crystal	case	theory	remark	integrated IR absorption intensity per cell, polarised along the surface normal [km/mol]
alpha-cristobalite SiO₂ (101) surface carrying 4.9 × 10¹⁴ single silanols/cm²	band of the C-C stretch of CH bonded to two C and Hf (mixed with the bend of CH bonded to two C and Hf; the higher in wavenumber of 2 such; 4 modes per cell) at the reacting site after the step O-H* + HfCp2Cl2 → O-Hf(C5H5)2Cl* + HCl, cell area 1.6 nm²	r2SCAN+rVV10	not checked against measurements; the product may have lower forms	1.4